At the LDA level, rutile TiO2 with 1 In for Ti and 1 interstitial Li in 16 formula units (lowest arrangement found, stress-free, space group P1, the ideal rutile cell's axes a ≤ b) (remark: not checked against measurements; the rutile cell can't hold a distortion that may lower it; undoped rutile TiO2 comes out much too soft; includes local shifts around the defects) shows an avg. Ti polar shift ∥ a of 0.011 Å, a mean Ti polar displacement along the b axis of 0.020 Å, an average c-axis polar displacement of titanium atoms of 0.013 Å and an ionic polarization P_ion (nominal charges) of 4.3 μC cm⁻².

According to r2SCAN+rVV10, the anatase polymorph of TiO2 with substitution of 1 Ti by Nd and 1 O by F in every 16 formula units (energetically preferred among sampled configurations, mechanically free, P1 structure, axes a ≤ b of the anatase parent cell) (remark: not checked against measurements; includes local shifts around the defects) has an avg. Ti polar shift ∥ a of 0.005 Å, a mean Ti polar displacement along the b axis of 0.011 Å and an average c-axis polar displacement of titanium atoms of 0.023 Å.

According to PBEsol, rutile-phase TiO2 containing 1 Ga and 1 V in place of Ti atoms per 16 formula units (lowest-energy arrangement identified, zero stress, space group Cm (No. 8), axes of the ideal rutile cell with a ≤ b) (remark: not checked against measurements; undoped rutile TiO2 comes out much too soft; includes local shifts around the defects) has an avg. Ti polar shift ∥ a of 0.010 Å, a mean Ti polar displacement along the b axis of 0.010 Å and an average c-axis polar displacement of titanium atoms of 0.026 Å.

According to LDA, rutile TiO2 with 1 Y for Ti and 1 Cl for O in 16 formula units (lowest arrangement found, stress-free, space group Cm, the ideal rutile cell's axes a ≤ b) (remark: not checked against measurements; the rutile cell can't hold a distortion that may lower it; its symmetry isn't settled; undoped rutile TiO2 comes out much too soft; includes local shifts around the defects) has an avg. Ti polar shift ∥ a of 0.073 Å, a mean Ti polar displacement along the b axis of 0.073 Å and an average c-axis polar displacement of titanium atoms of 0.008 Å.

At the r2SCAN+rVV10 level, perovskite BaTiO3:(La,K) with 1 La and 1 K on the Ba sublattice, 8 formula units (lowest-energy config. found, stress = 0, SG Cm, pseudocubic a ≤ b ≤ c) (remark: not checked against measurements; includes local shifts around the defects) shows an avg. Ti polar shift ∥ a of 0.088 Å, a mean Ti polar displacement along the b axis of 0.088 Å and an average c-axis polar displacement of titanium atoms of 0.101 Å.

According to PBEsol, Zn-doped rutile TiO2 with 1 Zn replacing Ti and 2 interstitial H per 16 formula units (most stable of the configurations tested, unstressed P1 structure, axes as in ideal rutile with a ≤ b) (remark: not checked against measurements; the rutile cell can't hold a distortion that may lower it; functionals disagree on whether it's polar; undoped rutile TiO2 comes out much too soft; includes local shifts around the defects) has an avg. Ti polar shift ∥ a of 0.000 Å, a mean Ti polar displacement along the b axis of 0.001 Å and an average c-axis polar displacement of titanium atoms of 0.009 Å.

At the r2SCAN+rVV10 level, CaTiO3 in the perovskite structure with 6 Nd and 6 Al substituting for Ca and Ti, respectively, per 8 f.u. (single SQS, zero stress, space group Pm, pseudocubic axes a ≤ b ≤ c) (remark: not checked against measurements; includes local shifts around the defects) shows an avg. Ti polar shift ∥ a of 0.000 Å, a mean Ti polar displacement along the b axis of 0.047 Å, an average c-axis polar displacement of titanium atoms of 0.052 Å and an ionic polarization P_ion (nominal charges) of 0.6 μC cm⁻².

According to PBEsol, CaTiO3 in the perovskite structure with 4 Bi and 4 Sc substituting for Ca and Ti, respectively, per 8 f.u. (stress-free SQS, single configuration, sp. gr. Cc, pseudocubic c ≥ b ≥ a) (remark: not checked against measurements; the perovskite cell's tilts and polarity may come from its cation order; includes local shifts around the defects) has an avg. Ti polar shift ∥ a of 0.113 Å, a mean Ti polar displacement along the b axis of 0.113 Å and an average c-axis polar displacement of titanium atoms of 0.163 Å.